With r2SCAN+rVV10, we obtain for TlVS₃ (space group Cmc2₁, no. 36) a mean atomic volume of 21.9 Å^3/atom.
With r2SCAN meta-GGA, we obtain for SnTaO₃F (space group Pna2₁, no. 33) a volumetric mass density of 7.12 g/cc, an E_compound − E_competing phases of 6 meV atom⁻¹ and an energy of cohesion of 6.05 eV per atom.